DFT results

Task: estimate the r2SCAN result for WZrN (Cm).
Answer: average nearest-neighbor distance at the 3-coordinate Zr site 2.221 Å